## a-InGaZnO4 (cooling rate 3 K/ps), Ga atom (bonded to 4 O at 1.78 to 1.91 Å), no defects, quench #8
r2SCAN results
remark: such values missed their lab check; a learned potential made the glass
quadrupole coupling C_Q of ⁷¹Ga: -20.2 MHz
field-gradient asymmetry η: 0.88